DFT results

crystal  space group  system  method  remark  result
NaLiMgS2  P3m1  -  PET-OMat-S (machine-learned potential)  -  volume 19.9 Å³ per atom
tetragonal Ti-V-Co compound Ti4VCo  #123  -  DFT-PBEsol  -  lattice constant a 3.030 Å; lattice constant c 9.462 Å; density 5.762 g/cm³; mean distance to the nearest neighbour 2.599 Å; mean distance from V to its 12 nearest neighbours 2.762 Å
triclinic GaBrCl2  #1  -  rVV10  without LO-TO splitting  top optical phonon 277 cm⁻¹
tetragonal Y-Cu-In-Ga compound YCuInGa4  #123  -  DFT-r2SCAN  -  density 6.850 g/cm³; mean distance to the nearest neighbour 2.701 Å; lattice constant a 4.442 Å; lattice constant c 6.708 Å; mean distance from the Cu site to its 8 nearest neighbours 2.570 Å
rhombohedral ZnGeO3  #148  on the lattice of ZnHfO3  DFT-r2SCAN  -  mean distance to the nearest neighbour 1.993 Å; mean distance from the Ge site to its 6 nearest neighbours 1.984 Å
tetragonal Au-Ag compound Au3Ag  #139  -  DFT-r2SCAN  -  volume 17.5 Å³ per atom
monoclinic Ag2CdSiSe3Te  #8  -3% biaxial strain in the (100) plane  SOGGA  -  energy relative to the unstrained cell 8.384 meV/atom; mean in-plane stress, positive in tension -1.607 GPa
hexagonal potassium yttrium oxide KYO2  #194  -  DD-r2SCANH  -  calculated smallest direct gap 7.264 eV